{"compound": "monoclinic Fe5 O8", "space_group": "No. 12", "method": "DFT-r2SCAN", "average volume per atom [Å³/atom]": 10}